aluminium nitride, C interstitial defect, charge +2, no free-carrier scattering, 1e20 defects/cm³; HSE06 (partly with r2SCAN force constants) + T-matrix and Boltzmann transport (remark: the same calculation in r2SCAN missed its lab check on dopants that give free carriers; the defect's scattering is probably a little low; from a small supercell, whose images affect the defect strongly; rough, as a distortion around the defect is nearly unstable); average inverse phonon lifetime due to defects at 2 THz: 8.1 ns⁻¹; average inverse phonon lifetime due to defects at 3 THz: 260 ns⁻¹; average inverse phonon lifetime due to defects at 4 THz: 130 ns⁻¹; average inverse phonon lifetime due to defects at 6 THz: 190 ns⁻¹; average inverse phonon lifetime due to defects at 8 THz: 160 ns⁻¹; average inverse phonon lifetime due to defects at 12 THz: 140 ns⁻¹
tetragonal yttrium dicarbide; PBEsol + Boltzmann transport (remark: the same calculation in r2SCAN missed its lab check); ρ$_{ph}$ along the a axis at 373 K: 20.4 μΩ cm; electron-phonon resistivity at 373 K along [001]: 12.0 μΩ cm; direction-averaged phonon-limited resistivity at 373 K: 16.6 μΩ cm
short-circuited metal-insulator-metal stack (metal: Mo(111), insulator: wurtzite Al$_{0.86}$Sc$_{0.14}$N(0001)), 8 cation planes thick, ordered alloy with zigzag chains of the rarer cation, bcc Mo strained to fit the film, abrupt single-domain model; PBEsol on r2SCAN+rVV10 geometries (remark: not checked against measurements; the electrode is strained by up to 5.8%); out-of-plane E-field in the film (negative if depolarizing): -1.4 MV/cm
CH$_{2}$CO(ads) on CO-precovered Ir(111) with a CO areal density of 7.8 × 10^14 cm⁻², 1.03 nm² cell; RPBE//rev-vdW-DF2 (remark: the same calculation in rev-vdW-DF2 missed its lab check on clean surfaces; the layer rearranges into a higher form than its reference, and a lower one may exist); E$_{ad}$ (negative = bound): 0.20 eV; change in adsorbate binding energy from the clean surface (positive = weakened, negative = strengthened): 1.07 eV
clean Ge(001)-2×1, strained by +1.5% in its plane, reaction SiH4(g) → SiH3* + H* (dissociative adsorption) at the two atoms of one dimer (bare Ge and bare Ge), 2.64 nm² cell; transition-state theory on rev-vdW-DF2//r2SCAN+rVV10 (remark: r2SCAN+rVV10 missed its lab check on barriers); log10(rate/s⁻¹) per free site from the gas at 1 Torr, 300 °C: -0.3; log10(rate/s⁻¹) per free site from the gas at 1 Torr, 400 °C: 0.2; log10(rate/s⁻¹) per free site from the gas at 1 Torr, 500 °C: 0.6; log₁₀ of the first-order rate constant for reaction from the adsorbed state, in s⁻¹, at 300 °C: 6.8; log₁₀ of the first-order rate constant for reaction from the adsorbed state, in s⁻¹, at 400 °C: 7.6; log₁₀ of the first-order rate constant for reaction from the adsorbed state, in s⁻¹, at 500 °C: 8.2
cubic diamond (carbon), substitutional B atom, charge -1, no free-carrier scattering; PBEsol (partly with r2SCAN force constants) + T-matrix and Boltzmann transport (remark: the same calculation in r2SCAN missed its lab check on dopants that give free carriers); κ$_{lat}$(300 K) at a defect concentration of 1×10¹⁷ cm⁻³: 2310 W/m-K; k$_{L}$ (300 K, defect conc. 1e18 cm⁻³): 2310 W/m-K; κ$_{L}$ at 300 K with 1 × 10¹⁹ defects/cm³: 2280 W/m-K; 300 K lattice thermal conductivity at a defect density of 1E20 cm-3: 2030 W/m-K; phonon thermal conductivity at 300 K and a defect density of 1 × 10²¹ cm⁻³: 1280 W/m-K
rutile titanium(IV) oxide, vanadium-on-Ti substitution; DD-RSH-CAM (remark: a charge may not be stable; this method missed its lab check on levels); emission linewidth at 300 K for hole capture by the -1 charge state: 0.71 eV
gas-phase DEA reaction FeCl$_{2}$(CO)$_{3}$ + e⁻ → FeCl(CO)$_{3}$⁻ + Cl; ωB97M-V//ωB97X-D3(BJ) (remark: not checked against measurements; far from the other functionals; a ground state's spin is unsure); thermochemical threshold E$_{th}$(0 K): 0.65 eV
amorphous In2O3, In atom (bonded to 5 O at 2.09 to 2.27 Å), defect-free, quenched sample 2; r2SCAN with semicore states (remark: such values missed their lab check, which had only other elements; a learned potential made the glass); ¹¹⁵In quadrupolar coupling constant C_Q: 148 MHz
slab model of the orthorhombic Pca21 HfO$_{2}$ (001) surface (free-standing, 6 cation layers), polar axis c, with 1 × (F⁻ added on the positive face and H⁺ added on the negative face) per 26 Å² cell; r2SCAN+rVV10 (remark: not checked against measurements); average nearest-neighbour bond length in cation plane 1 starting from the polarisation's positive face: 2.059 Å; average nearest-neighbour bond length in cation plane 2 starting from the polarisation's positive face: 2.139 Å; average nearest-neighbour bond length in cation plane 3 starting from the polarisation's positive face: 2.132 Å; average nearest-neighbour bond length in cation plane 4 starting from the polarisation's positive face: 2.132 Å; average nearest-neighbour bond length in cation plane 5 starting from the polarisation's positive face: 2.132 Å; average nearest-neighbour bond length in cation plane 6 starting from the polarisation's positive face: 2.096 Å
bare Cu(111) surface, reaction SiH3(NiPr2) → C6H16NSi* + H* (by C-H scission; SiH3(NiPr2) = (diisopropylamino)silane) at a full inhibitor layer of aniline (bound by aniline → C6H6N* + ½ H2; 5.4 per nm²), less one molecule per cell,, 1.48 nm² cell; rev-vdW-DF2//r2SCAN+rVV10 (remark: not checked against measurements); apparent barrier (transition state vs. separated reactants): 2.48 eV; surface reaction barrier starting from the adsorbed state: 2.86 eV; ΔE$_{TS}$ = E$_{TS}$(with inhibitor) − E$_{TS}$(without inhibitor), best site on each surface: 2.14 eV; reaction energy from the separated reactants to the adsorbed products: 2.19 eV
boron nitride (F$\bar{4}$3m, No. 216), defect pair of a missing B atom and an Al-on-B substitution, in the lowest form on its migration path; DFT (r2SCAN) (remark: a rival form or path lies close; not checked against measurements); algebraically smallest eigenvalue of P$_{ij}$, the elastic dipole tensor, in the -3 charge state with E$_{F}$ at the valence-band edge (positive if the crystal expands): 20.7 eV; second-largest principal value of the elastic dipole tensor P$_{ij}$ at q = -3 with the Fermi level at the valence band edge (positive sign for expansion): 31.2 eV; largest principal elastic dipole component, q = -3, Fermi level referenced to and set at the VBM (positive sign for lattice dilation): 35.4 eV